## 2H-copper(I) aluminate, 300 K
r²SCAN results
cubic force at classical thermal amplitudes (% of harmonic): 14
four-phonon share of heat-carrying phonon scattering in per cent: 7
percentage of lattice thermal conductivity from wave-like tunnelling: 0.00